Computed values

PBEsol gives the silicon vacancy on the Rh/Si-terminated (101) face of RhSi in the MnP structure (lowest-energy surface reconstruction found within the (1×1) cell) (remark: not checked against measurements) an effective formation energy (against the bulk, stoichiometric crystal at 300 °C) of 0.99 eV.
PBEsol predicts that the Y self-interstitial in Al3Y (P6_3/mmc) (remark: not checked against measurements) has an effective formation energy (stoichiometric crystal at 300 °C) of 4.63 eV.
r2SCAN gives the Sc adatom on Al-terminated L12 Al3Sc(210) (bulk-terminated, minimum-surface-energy termination) (remark: not checked against measurements; uses lower magnetic states in which it wasn't relaxed; this ideal face wouldn't be stable in equilibrium) an effective formation energy (against the bulk, stoichiometric crystal at 300 °C) of -0.06 eV.
r2SCAN gives a Sc vacancy defect in scandium monosilicide (Cmcm) (remark: this method missed its lab check on diffusion in compounds) an effective formation energy (stoichiometric crystal at 300 °C) of 2.12 eV.
RPBE gives an Y vacancy defect in yttrium monosilicide (Cmcm) (remark: the same calculation in r2SCAN missed its lab check on diffusion in compounds) an effective formation energy (stoichiometric crystal at 300 °C) of 1.92 eV.